Calculated properties

At the r²SCAN+rVV10 level, AuS2 (Fmmm) shows a density of states N(E) averaged over approximately EF ± 0.2 eV of 0.940 states/eV per atom and a ⟨vF⟩ of 3.210 10⁵ m/s.
At the WC level, CoFe (P-6m2) (under biaxial strain of -1.5% in the (0001) plane, other dimensions fixed) shows a density of states N(E) averaged over approximately EF ± 0.2 eV of 1.724 states/eV per atom, a ⟨vF⟩ of 2.179 10⁵ m/s, a degree of spin polarisation around EF of -22.00 % and a maximum site-projected spin moment of 2.020 μB. In experiments on unstrained CoFe (Pm-3m), the ordered moment is 2.8 μB (for Fe, ordered alloy, approximate, neutron diffraction and magnetization).
At the rev-vdW-DF2 level, MoSe4Ta (Pm) shows a density of states N(E) averaged over approximately EF ± 0.2 eV of 0.550 states/eV per atom.
At the PBEsol level, CGeSiSn (Pmm2) shows a density of states N(E) averaged over approximately EF ± 0.2 eV of 0.290 states/eV per atom.
At the PBE level, Mo2W3 (Fmmm) ((001) plane strained biaxially by +1%) shows a density of states N(E) averaged over approximately EF ± 0.2 eV of 0.515 states/eV per atom, an E_strained − E_unstrained of 4.946 meV/atom and an average in-plane stress (tensile positive) of 4.766 GPa.
At the r²SCAN level, α-Cr (remark: doubtful) shows a density of states N(E) averaged over approximately EF ± 0.2 eV of 0.628 states/eV per atom and a ⟨vF⟩ of 5.512 10⁵ m/s.
At the LDA level, AgLaSb2 (P4/nmm) (remark: doubtful) shows a density of states N(E) averaged over approximately EF ± 0.2 eV of 0.260 states/eV per atom.
At the r²SCAN level, CGeSn2 (Pmm2) shows a density of states N(E) averaged over approximately EF ± 0.2 eV of 0.394 states/eV per atom and a ⟨vF⟩ of 6.601 10⁵ m/s.